Calculated properties

Crystal & System & Theory & Remark & Result \\
\hline
amorphous indium zinc oxide with an atomic In:Zn ratio of 2:1 & O atom (bonded to 2 In and 2 Zn; 3.34 Å from the defect) at an O vacancy (charge 0; the missing O was bonded to 3 In and 1 Zn; nearest metals In at 1.7 Å, In at 2.2 Å, Zn at 2.3 Å, In at 2.7 Å and Zn at 3.4 Å) & LAK on r²SCAN geometries & such values missed their lab check; a learned potential made the glass; it may ionize in a larger cell & C_Q(¹⁷O) 2.00 MHz \\
amorphous In-Ga-Zn oxide (In:Ga:Zn = 1:4:1) & O atom (bonded to 1 In and 2 Ga at 1.84 to 2.14 Å), defect-free, quenched sample 4 & LAK on r²SCAN geometries & such values missed their lab check; a learned potential made the glass & C_Q(¹⁷O) 3.02 MHz \\
amorphous phase of In-Ga-Zn-O with 2:1:2 cation stoichiometry & O atom (bonded to 2 In and 2 Zn at 1.92 to 2.21 Å), defect-free, quenched sample 7 & LAK on r²SCAN geometries & such values missed their lab check; a learned potential made the glass & C_Q(¹⁷O) -2.91 MHz \\
amorphous gallium zinc oxide with an atomic Ga:Zn ratio of 1:5 & O atom (bonded to 1 Ga and 3 Zn; 3.23 Å from the defect) at an O vacancy holding two H (charge 0; as two H on metals; the missing O was bonded to 1 Ga and 3 Zn; nearest metals Ga at 1.8 Å, Zn at 2.0 Å, Zn at 2.7 Å, Zn at 2.8 Å and Zn at 3.1 Å) & r²SCAN & such values missed their lab check; a learned potential made the glass & C_Q(¹⁷O) 3.49 MHz; asymmetry η$_Q$ of the quadrupole coupling tensor 0.23 \\
amorphous indium gallium oxide with an atomic In:Ga ratio of 1:2 & O atom (bonded to 1 In and 2 Ga; 3.97 Å from the defect) at an O vacancy holding two H (charge +2; as one H on metal and a hydroxyl; the missing O was bonded to 3 Ga; nearest metals Ga at 2.0 Å, Ga at 2.1 Å, Ga at 2.3 Å, Ga at 2.8 Å and Ga at 3.1 Å) & r²SCAN & such values missed their lab check; a learned potential made the glass & C_Q(¹⁷O) 6.09 MHz; asymmetry η$_Q$ of the quadrupole coupling tensor 0.25 \\
amorphous phase of In-Ga-Zn-O with 5:1:3 cation stoichiometry & O atom (bonded to 4 In; 3.99 Å from the defect) at interstitial H (charge -1; as a hydroxyl; nearest metals Zn at 2.6 Å, Zn at 2.6 Å, In at 2.6 Å, In at 2.6 Å and Ga at 2.7 Å) & HSE06 on r²SCAN geometries & such values missed their lab check; a learned potential made the glass; metals trap two of the electrons, and in HSE06 such forms are almost never as stable as charge +1; includes a lasting rearrangement of the glass & C_Q(¹⁷O) 2.62 MHz \\
amorphous indium gallium oxide with an atomic In:Ga ratio of 3:1 & O atom (bonded to 2 In and 1 Ga; 3.07 Å from the defect) at interstitial H (charge -1; as H on metal; nearest metals In at 1.9 Å, In at 2.0 Å, Ga at 2.7 Å, In at 3.2 Å and In at 3.2 Å) & LAK on r²SCAN geometries & such values missed their lab check; a learned potential made the glass; usually not the lowest form at this charge; includes a lasting rearrangement of the glass & C_Q(¹⁷O) 5.39 MHz \\
In$_2$O$_3$ in the amorphous state & O atom (bonded to 4 In; 2.78 Å from the defect) at interstitial H (charge +1; as a hydroxyl; nearest metals In at 2.4 Å, In at 2.7 Å, In at 2.7 Å, In at 2.8 Å and In at 2.8 Å) & LAK on r²SCAN geometries & such values missed their lab check; a learned potential made the glass & C_Q(¹⁷O) 3.37 MHz \\
amorphous Ga-Zn oxide (Ga:Zn = 1:2) & O atom (bonded to 1 Ga and 3 Zn; to 1 Ga and 2 Zn without the defect; 3.43 Å from the defect) at an O vacancy (charge 0; the missing O was bonded to 4 Zn; nearest metals Zn at 1.7 Å, Zn at 1.8 Å, Zn at 2.0 Å, Zn at 3.1 Å and Zn at 3.3 Å) & LAK on r²SCAN geometries & such values missed their lab check; a learned potential made the glass; the sign means little, as η is near 1 & C_Q(¹⁷O) -4.17 MHz \\
amorphous Ga-Zn oxide (Ga:Zn = 2:1) & O atom (bonded to 1 Ga and 2 Zn; to 2 Ga and 2 Zn without the defect; 2.35 Å from the defect) at an O vacancy (charge +2; the missing O was bonded to 2 Ga and 2 Zn; nearest metals Ga at 2.1 Å, Zn at 2.2 Å, Ga at 2.4 Å, Ga at 3.5 Å and Zn at 3.5 Å) & LAK on r²SCAN geometries & such values missed their lab check; a learned potential made the glass; includes a lasting rearrangement of the glass; the sign means little, as η is near 1 & C_Q(¹⁷O) 3.82 MHz \\
amorphous phase of In-Ga-Zn-O with 3:2:1 cation stoichiometry & O atom (bonded to 3 In and 1 Ga at 1.98 to 2.31 Å), defect-free, quenched sample 5 & r²SCAN with semicore states & such values missed their lab check; a learned potential made the glass & C_Q(¹⁷O) 1.88 MHz \\
amorphous In-Ga oxide (In:Ga = 2:1) & O atom (bonded to 2 In and 1 Ga; 3.23 Å from the defect) at interstitial H (charge +1; as a hydroxyl; nearest metals In at 2.5 Å, In at 2.5 Å, In at 2.8 Å, In at 3.0 Å and In at 3.1 Å) & LAK on r²SCAN geometries & such values missed their lab check; a learned potential made the glass & C_Q(¹⁷O) 3.45 MHz \\
low-density amorphous InGaZnO$_4$ (5.24 g/cm³) & O atom (bonded to 3 Zn; 3.00 Å from the defect) at an O vacancy with one H 3.7 Å away (charge -1; as H on metal; the missing O was bonded to 1 In and 2 Zn; the metals nearest to the vacant site are In at 1.7 Å, Zn at 1.8 Å, Zn at 1.9 Å, Zn at 2.5 Å and Zn at 3.2 Å) & LAK on r²SCAN geometries & such values missed their lab check; a learned potential made the glass; metals trap two of the electrons, and in HSE06 such forms are almost never as stable as charge +1 & C_Q(¹⁷O) 3.76 MHz \\
amorphous Ga-Zn oxide (Ga:Zn = 1:1) & O atom (bonded to 2 Ga and 2 Zn at 1.90 to 2.14 Å), defect-free, quenched sample 7 & r²SCAN with semicore states & such values missed their lab check; a learned potential made the glass & C_Q(¹⁷O) 2.63 MHz \\
amorphous indium zinc oxide with an atomic In:Zn ratio of 1:2 & O atom (neighbours Zn at 1.94 Å (which has 4 O), Zn at 1.96 Å (3 O), In at 2.26 Å (5 O), In at 2.32 Å (6 O); 2.61 Å from the defect) at an O vacancy holding one H (charge +1; as H on metal; the missing O was bonded to 4 Zn; nearest metals Zn at 1.9 Å, Zn at 1.9 Å, Zn at 2.0 Å, Zn at 2.5 Å and Zn at 3.5 Å) & HSE06 on r²SCAN geometries & such values missed their lab check; a learned potential made the glass & C_Q(¹⁷O) -1.61 MHz; asymmetry η$_Q$ of the quadrupole coupling tensor 0.43 \\
amorphous gallium zinc oxide with an atomic Ga:Zn ratio of 5:1 & O atom (bonded to 3 Ga; 2.50 Å from the defect) (the lower in coupling of 2 such) at an O vacancy holding two H (charge +2; as one H on metal and a hydroxyl; the missing O was bonded to 3 Ga; nearest metals Ga at 1.8 Å, Ga at 2.0 Å, Ga at 2.2 Å, Ga at 3.1 Å and Zn at 3.6 Å) & HSE06 on r²SCAN geometries & such values missed their lab check; a learned potential made the glass & C_Q(¹⁷O) 2.23 MHz \\
amorphous indium zinc oxide with an atomic In:Zn ratio of 1:1 & O atom (bonded to 3 In and 1 Zn; 2.82 Å from the defect) at an O vacancy holding two H (charge 0; as two H on metals; the missing O was bonded to 3 In; nearest metals In at 1.9 Å, In at 2.3 Å, In at 2.4 Å, Zn at 3.2 Å and Zn at 3.3 Å) & r²SCAN & such values missed their lab check; a learned potential made the glass; includes a lasting rearrangement of the glass & C_Q(¹⁷O) 2.97 MHz; asymmetry η$_Q$ of the quadrupole coupling tensor 0.27 \\
amorphous In-Ga-Zn oxide (In:Ga:Zn = 5:1:6) & O atom (bonded to 1 In and 3 Zn at 1.90 to 2.32 Å), defect-free, quenched sample 5 & LAK on r²SCAN geometries & such values missed their lab check; a learned potential made the glass & C_Q(¹⁷O) -1.98 MHz \\
amorphous In-Ga-Zn oxide (In:Ga:Zn = 10:1:1) & O atom (bonded to 3 In and 1 Ga; to 2 In and 1 Ga without the defect; 3.19 Å from the defect) at an O vacancy with one H 2.6 Å away (charge -1; as H on metal; the missing O was bonded to 3 In; the metals nearest to the vacant site are In at 1.9 Å, In at 2.2 Å, In at 2.3 Å, In at 2.9 Å and Zn at 3.2 Å) & LAK on r²SCAN geometries & such values missed their lab check; a learned potential made the glass; it may ionize in a larger cell; metals trap two of the electrons, and in HSE06 such forms are almost never as stable as charge +1 & C_Q(¹⁷O) -4.37 MHz \\
amorphous phase of In-Ga-Zn-O with 4:1:1 cation stoichiometry & O atom (bonded to 2 In, 1 Ga and 1 Zn at 1.82 to 2.30 Å), defect-free, quenched sample 6 & LAK on r²SCAN geometries & such values missed their lab check; a learned potential made the glass & C_Q(¹⁷O) -1.79 MHz \\
amorphous indium gallium oxide with an atomic In:Ga ratio of 1:5 & O atom (bonded to 3 Ga; 2.67 Å from the defect) at an O vacancy holding one H (charge +1; as H on metal; the missing O was bonded to 3 Ga; nearest metals Ga at 1.8 Å, Ga at 2.0 Å, Ga at 2.1 Å, Ga at 3.1 Å and Ga at 3.6 Å) & r²SCAN & such values missed their lab check; a learned potential made the glass & C_Q(¹⁷O) 5.44 MHz; asymmetry η$_Q$ of the quadrupole coupling tensor 0.10 \\
amorphous phase of In-Ga-Zn-O with 1:2:1 cation stoichiometry & O atom (bonded to 2 Ga and 1 Zn; 2.72 Å from the defect) at interstitial H (charge +1; as a hydroxyl; nearest metals Zn at 2.4 Å, Ga at 2.4 Å, In at 2.6 Å, In at 2.6 Å and In at 2.7 Å) & LAK on r²SCAN geometries & such values missed their lab check; a learned potential made the glass & C_Q(¹⁷O) 4.28 MHz \\
amorphous phase of In-Ga-Zn-O with 1:1:2 cation stoichiometry & O atom (bonded to 1 In, 1 Ga and 2 Zn; 3.40 Å from the defect) at interstitial H (charge -1; as a hydroxyl; nearest metals Zn at 2.5 Å, Zn at 2.6 Å, Ga at 2.7 Å, In at 2.9 Å and Zn at 3.0 Å) & r²SCAN & such values missed their lab check; a learned potential made the glass; metals trap two of the electrons, and in HSE06 such forms are almost never as stable as charge +1; includes a lasting rearrangement of the glass & C_Q(¹⁷O) 1.93 MHz; asymmetry η$_Q$ of the quadrupole coupling tensor 0.06 \\
amorphous phase of In-Ga-Zn-O with 3:1:1 cation stoichiometry & O atom (bonded to 1 In, 1 Ga and 1 Zn; 2.92 Å from the defect) at an O vacancy with one H 3.9 Å away (charge +1; as H on metal; the missing O was bonded to 1 In and 3 Zn; the metals nearest to the vacant site are Zn at 2.0 Å, Zn at 2.1 Å, Zn at 2.4 Å, In at 2.5 Å and In at 3.0 Å) & HSE06 on r²SCAN geometries & such values missed their lab check; a learned potential made the glass & C_Q(¹⁷O) 4.88 MHz \\